Computed values

monoclinic Pb4S2SeTe (space group Pm), +2.25% (100) biaxial strain, out-of-plane dimension fixed | rev-vdW-DF2 | effective mass of electrons 0.28 m₀
monoclinic NiPd2Co (space group Cm) | LDA (VWN) | density of states within about 0.2 eV of the Fermi energy 1.168 states/eV per atom | avg. Fermi velocity vF 2.674 10⁵ m/s | near-EF spin polarization -72.46 % | maximum site-projected spin moment 1.913 Bohr magnetons
Sn2S3Se, free-standing 2D crystal, uniaxial strain of +6% parallel to the shortest primitive vector | r²SCAN | calculated E_gap 1.38 eV
trigonal SnCdSb2 (space group P3m1), uniaxial strain ∥ [0001]: +1% | GGA-PBEsol | ⟨ε⊥⟩ -0.262 %
hexagonal TaAsCl (space group P-6m2), P-6m2 ordering, 0% unlike pairs | PBE+D3(BJ) | formation energy -0.54 eV atom⁻¹
tetragonal AlTlHfP2 (space group P-4m2) | GGA-PBEsol | formation energy -0.22 eV atom⁻¹
monoclinic GeSiO4 (space group C2), P = 4 GPa | PET-MAD-S 1.6 (machine-learned potential) | cell volume per atom 13.6 Å³ per atom
orthorhombic HgZn2MgSe4 (space group Pmm2), biaxial ε∥ = +1%, (001) plane | MACE-MPA-0 (machine-learned potential) | cell volume per atom 26.4 Å³ per atom
SnSi3CGe3 (space group Cm), -2.25% biaxial strain in the (001) plane, other dimensions held | GGA-PBE | mean in-plane stress (negative in compression) -4.800 GPa
hexagonal Al6CuNi (space group P-6m2) | PET-OMat-S (machine-learned potential) | formation energy -0.13 eV atom⁻¹
orthorhombic Al2GaInP3As (space group Pmm2) | HSE06@PBE | calculated E_gap 2.08 eV
rhombohedral AgNi (space group R-3m) | GGA-PBEsol (remark: doubtful) | magnetic moment 0.09 Bohr magnetons per atom
InGaNb2S4Se4, sheet | HSE06 (remark: doubtful) | ionisation energy 5.89 eV
Ru3Rh (space group P-6m2) | MACE-MPA-0 (machine-learned potential) | cell volume per atom 13.9 Å³ per atom
tetragonal ReTa (space group P4/nmm) | LDA | density of states within about 0.2 eV of the Fermi energy 0.670 states/eV per atom | avg. Fermi velocity vF 3.707 10⁵ m/s
wurtzite lithium bromide (space group P63mc) | GW (G0W0@PBE) | calculated E_gap 7.35 eV [experiment: LiBr (NaCl structure, Fm-3m): band gap 7.6 eV]